DFT results

formula, space group, theory, remark, result
Cu3Ta14S24, P1, r2SCAN+rVV10, with most of the surface rearranged, Wulff shape elongation 1.03; equilibrium morphology flatness 1.81; fraction of the Wulff shape covered by the predominant {hkl} family 38 %; mean surface energy of the equilibrium morphology 1.178 J m⁻²; E_f of a 5 nm nanoparticle -1.005 eV/atom; sphericity Ψ of the equilibrium particle shape 0.88
ThMn2Si2, I4/mmm, r²SCAN, -, Wulff shape elongation 1; equilibrium morphology flatness 1.21; mean surface energy of the equilibrium morphology 1.51 J m⁻²; E_f of a 5 nm nanoparticle -0.420 eV/atom; sphericity Ψ of the equilibrium particle shape 0.92
Y10Pb4C3, I4/mmm, r²SCAN, -, Wulff shape elongation 1; equilibrium morphology flatness 1.66; fraction of the Wulff shape covered by the predominant {hkl} family 47 %; mean surface energy of the equilibrium morphology 0.859 J m⁻²; E_f of a 5 nm nanoparticle -0.543 eV/atom; sphericity Ψ of the equilibrium particle shape 0.82
YZr4N4, I4/m, r2SCAN+rVV10, -, Wulff shape elongation 1.05; equilibrium morphology flatness 1; fraction of the Wulff shape covered by the predominant {hkl} family 53 %; mean surface energy of the equilibrium morphology 1.808 J m⁻²; E_f of a 5 nm nanoparticle -1.584 eV/atom; sphericity Ψ of the equilibrium particle shape 0.85
LuMgCrS4, Imma, r²SCAN, -, Wulff shape elongation 1.13; equilibrium morphology flatness 1.01; fraction of the Wulff shape covered by the predominant {hkl} family 64 %; mean surface energy of the equilibrium morphology 0.622 J m⁻²; E_f of a 5 nm nanoparticle -1.532 eV/atom; sphericity Ψ of the equilibrium particle shape 0.83
Mn6Si2B, P-62m, r²SCAN, -, Wulff shape elongation 1; equilibrium morphology flatness 1.02; fraction of the Wulff shape covered by the predominant {hkl} family 39 %; mean surface energy of the equilibrium morphology 1.956 J m⁻²; E_f of a 5 nm nanoparticle -0.126 eV/atom; sphericity Ψ of the equilibrium particle shape 0.96
Pt3B, P6_322, r²SCAN, -, Wulff shape elongation 1.1; equilibrium morphology flatness 1; fraction of the Wulff shape covered by the predominant {hkl} family 30 %; mean surface energy of the equilibrium morphology 1.55 J m⁻²; E_f of a 5 nm nanoparticle -0.023 eV/atom; sphericity Ψ of the equilibrium particle shape 0.97
ZrIrSn, P-62m, r²SCAN, -, Wulff shape elongation 1; equilibrium morphology flatness 1.2; fraction of the Wulff shape covered by the predominant {hkl} family 61 %; mean surface energy of the equilibrium morphology 1.483 J m⁻²; E_f of a 5 nm nanoparticle -0.587 eV/atom; sphericity Ψ of the equilibrium particle shape 0.94
Cu3Au-type PaIr3, -, r2SCAN+rVV10, -, Wulff shape elongation 1; equilibrium morphology flatness 1; fraction of the Wulff shape covered by the predominant {hkl} family 46 %; mean surface energy of the equilibrium morphology 2.893 J m⁻²; E_f of a 5 nm nanoparticle -0.507 eV/atom; sphericity Ψ of the equilibrium particle shape 0.96
orthorhombic dicalcium silicide, Pnma, r2SCAN+rVV10, -, Wulff shape elongation 1.02; equilibrium morphology flatness 1.02; fraction of the Wulff shape covered by the predominant {hkl} family 15 %; mean surface energy of the equilibrium morphology 0.916 J m⁻²; E_f of a 5 nm nanoparticle -0.361 eV/atom; sphericity Ψ of the equilibrium particle shape 0.96
Y2SbSe, Pmmn, r2SCAN+rVV10, -, Wulff shape elongation 1; equilibrium morphology flatness 1.02; mean surface energy of the equilibrium morphology 0.685 J m⁻²; E_f of a 5 nm nanoparticle -1.558 eV/atom; sphericity Ψ of the equilibrium particle shape 0.81
Rb7O3F, Cmcm, r²SCAN, -, Wulff shape elongation 1.099; equilibrium morphology flatness 1.05; fraction of the Wulff shape covered by the predominant {hkl} family 57 %; mean surface energy of the equilibrium morphology 0.16 J m⁻²; E_f of a 5 nm nanoparticle -1.314 eV/atom; sphericity Ψ of the equilibrium particle shape 0.84
mercuric tungstate, C2/c, r²SCAN, -, Wulff shape elongation 1.818; equilibrium morphology flatness 1.01; fraction of the Wulff shape covered by the predominant {hkl} family 47 %; mean surface energy of the equilibrium morphology 0.46 J m⁻²; E_f of a 5 nm nanoparticle -1.650 eV/atom; sphericity Ψ of the equilibrium particle shape 0.86
ZrTi2Ge, Cmcm, r²SCAN, -, Wulff shape elongation 1; equilibrium morphology flatness 1.04; mean surface energy of the equilibrium morphology 1.929 J m⁻²; E_f of a 5 nm nanoparticle -0.342 eV/atom; sphericity Ψ of the equilibrium particle shape 0.94
Mn3N, P6322, r²SCAN, -, Wulff shape elongation 1.07; equilibrium morphology flatness 1; fraction of the Wulff shape covered by the predominant {hkl} family 39 %; mean surface energy of the equilibrium morphology 1.55 J m⁻²; E_f of a 5 nm nanoparticle -0.193 eV/atom; sphericity Ψ of the equilibrium particle shape 0.97
Mg6Ge2Si, Immm, r2SCAN+rVV10, -, Wulff shape elongation 1; equilibrium morphology flatness 1; fraction of the Wulff shape covered by the predominant {hkl} family 50 %; mean surface energy of the equilibrium morphology 0.77 J m⁻²; E_f of a 5 nm nanoparticle -0.160 eV/atom; sphericity Ψ of the equilibrium particle shape 0.846